DFT results

- tetragonal germanium(IV) oxide, point defect Sb_Ge, x_Sb = 12.5%: PBEsol (remark: doubtful) average distance from the dopant site to its 6 nearest neighbors 2.022 Å
- MoTaN₂ (P3m1, no. 156), point defect C_N (site 4 of 4), x_C = 6.25%: r²SCAN (remark: doubtful: the cells may differ in a second way, such as a distortion that only some of them made, so their differences needn't come from the stated change) average distance from the dopant site to its 6 nearest neighbors 2.215 Å
- CsRbAgSbCl6 (F-43m), Ge substituting for Sb, 1 in 4: r²SCAN (remark: doubtful: the cell's symmetry or starting geometry may have kept it from a lower structure) average distance from the dopant site to its 6 nearest neighbors 2.593 Å
- MoN (molybdenum mononitride) (P6₃/mmc, no. 194), point defect Sb_Mo (site 2 of 2), x_Sb = 25%: PBE average distance from the dopant site to its 6 nearest neighbors 2.718 Å, atomic volume change ΔΩ/Ω0 16.27 %
- VTi₄HfN₆ (P3m1, no. 156), point defect O_N (site 2 of 6), x_O = 4.17%: r²SCAN (remark: doubtful: the cells may differ in a second way, such as a distortion that only some of them made, so their differences needn't come from the stated change) average distance from the dopant site to its 6 nearest neighbors 2.234 Å
- vacancy-ordered double perovskite caesium hexachloroplumbate(IV), point defect Sb_Pb, 1 out of 4: PBE (remark: doubtful) average distance from the dopant site to its 6 nearest neighbors 2.508 Å
- Mo₃TaN₄ (P-6m2, no. 187), point defect C_N (next to 3 Mo and 3 Ta), x_C = 6.25%: PBEsol (remark: doubtful: the cells may differ in a second way, such as a distortion that only some of them made, so their differences needn't come from the stated change) average distance from the dopant site to its 6 nearest neighbors 2.167 Å
- MgO (Fm-3m), Au substituting for Mg, 12.5% Au: PBEsol average distance from the dopant site to its 6 nearest neighbors 2.276 Å, atomic volume change ΔΩ/Ω0 7.083 %
- ZnMg₆O₇ (R-3m, no. 166), point defect Cl_O (site 2 of 4), x_Cl = 14.3%: PBE average distance from the dopant site to its 6 nearest neighbors 2.718 Å, atomic volume change ΔΩ/Ω0 21.98 %